Simulation summary

Compound & Case & Method & Remark & Result \\
\hline
the reaction Si3H8* → SiH3SiH2* + SiH3* on Si-terminated HfSi(210) (axes b < c < a) & - & harmonic transition-state theory on optB88-vdW//rev-vdW-DF2 & the same calculation in rev-vdW-DF2 missed its lab check on barriers & log10 of the fraction of gas-phase collisions with the surface that lead to reaction at 300 °C 0.0 \\
intermediate of the gas-phase ligand exchange PtH2(MeCp)(CH3) + AlH3 → PtH3(MeCp) + AlH2(CH3) & in the singlet state, with the new bonds and those yet to be cleaved & ωB97X-D3(BJ) & - & Pt–C distance (bond broken in the reaction) 2.34 angstrom; MBO(Pt–C) for the bond broken during the reaction 0.35; Al–H distance (bond broken in the reaction) 1.87 angstrom; MBO(Al–H) for the bond broken during the reaction 0.30; Pt-H bond distance (bond that forms during the reaction) 1.63 angstrom; Mayer bond order for the platinum–hydrogen bond established in the course of the reaction 0.56 \\
Ga vacancy point defect near the junction of InP(001) and In$_{0.5}$Ga$_{0.5}$As lattice-coherent with it in the plane & depth 5.2 Å in In$_{0.5}$Ga$_{0.5}$As from interface 1, 4 As nearest neighbours & DFT-HSE06 & one site in one model; one charge is only metastable; the defect moves or rebonds away from this site; not converged with the cell's size; this method missed its lab check & ε(+1/-3) − E$_{VBM}$, In$_{0.5}$Ga$_{0.5}$As 0.56 eV; E$_C$ − E$_t$ (+1/-3, In$_{0.5}$Ga$_{0.5}$As) -0.05 eV; ε(+1/-3) − E$_{VBM}$, InP 1.03 eV; E$_C$ − E$_t$ (+1/-3, InP) 0.30 eV \\
otherwise Cl-passivated Ge(001)-2×1 surface & reaction Cl* + H* → HCl(g) (recombinative desorption) at the two atoms of one dimer (Ge-Cl and Sn-H), 2.56 nm² surface cell & HSE06-D3(BJ)//r²SCAN+rVV10 & r2SCAN+rVV10 missed its lab check on barriers & activation energy 1.47 eV; reverse activation barrier measured from the adsorbed final state 0.68 eV; overall energy barrier including desorption (largest rise from any state to a later one) 1.48 eV \\